DFT results

Q: What does r²SCAN+rVV10 give for HI on amorphous Al2O3 with 7.2 OH/nm² (molecularly adsorbed at 0.90 per nm²) (remark: one small patch, and a learned potential made the glass; the surface is metastable, as it has a lower form; at best metastable, as a reacted form is lower in r2SCAN+rVV10)?
A: The net atoms-in-molecules (Bader) charge on the adsorbate is -0.02 e and the vacuum energy level shift on adsorption is 0.31 eV.